First-principles data

Hg2SiTe4 (I-42m), (101) surface, 16.7 Å film; HSE; electron affinity 4.00 eV
intermetallic CaCuBi(10-10) (#186), 4.0 Å thick; HSE; electron affinity 3.10 eV
Tl2HgSe2 (thallium mercury selenide) (#55), (010) slab, 5.7 Å thick; rev-vdW-DF2; electron affinity 3.73 eV
CdGa4Bi4S (cadmium gallium bismuth sulfide) (#160), (010) slab, 4.4 Å thick; r²SCAN; electron affinity 3.62 eV
ordered Cd0.5Hg0.5S(100) (#115), 10.4 Å thick; HISS; electron affinity 4.41 eV
CdPb2Se2Te(11-20) (#164), 8.6 Å thick; WC; electron affinity 3.76 eV
ordered W0.5Mo0.5SeTe (#8), free-standing 2D crystal, N = 3 layers; r2SCAN+D3(BJ) (remark: doubtful); electron affinity 3.91 eV
Ga5PAs3Sb (R3m), (11-20) surface, 6.1 Å film; HISS; electron affinity 4.63 eV